DFT (LDA) gives ZrAgSn (#107) a volume of 20 Å³/atom.
HSEsol+SOC gives La2TaNb3Ru4 (C222) a D(E) averaged from about 0.2 eV below to about 0.2 eV above EF of 0.614 states/eV per atom.